Computed values

ordered HgS0.5Se0.5 [P3m1] / PBEsol (remark: without LO-TO splitting) / top optical phonon: 243 cm-1
C4Hf3Si2W3 [P3m1] / SevenNet-l3i5 (machine-learned potential) / shear modulus (Hill average): 74.33 GPa / Young's modulus (Hill average): 200.1 GPa / elastic constant C11: 296.8 GPa / elastic constant C12: 180.6 GPa / elastic constant C13: 179.7 GPa / elastic constant C33: 276.1 GPa
In4SSeTe2 [P3m1], -1% biaxial strain in the (0001) plane / PBE+D3(BJ) (remark: without LO-TO splitting) / top optical phonon: 236 cm-1
ordered Ga0.5Al0.5 [R-3m], -1% biaxial strain in the (0001) plane / PET-OMAD-S (machine-learned potential) / lowest optical phonon at the zone centre (negative if imaginary): 90.68 cm⁻¹
ordered Sc0.25Al0.75N [Pm-3m], +2% uniaxial strain along [110] / r2SCAN0 / calculated band gap: 4.37 eV
KNbO3 [Pm-3m], +2.25% biaxial strain in the (001) plane, other dimensions held / PBEsol (remark: without LO-TO splitting) / top optical phonon: 469 cm-1; vs measured: unstrained KNbO3 (cubic, Pm-3m): highest zone-centre phonon 815 cm⁻¹ (1180 K, LO3 mode, IR reflectance)
ordered Mg0.5Hg0.5Se [P3m1] / PBEsol / calculated smallest direct gap: 0.251 eV
MnNNb [I41md], +2% biaxial strain in the (001) plane / PBEsol / density of states within about 0.2 eV of the Fermi level: 0.581 states/eV per atom / largest spin moment on one atom: 1.980 μB / energy relative to the unstrained cell: 11.31 meV/atom / mean in-plane stress, positive in tension: 7.711 GPa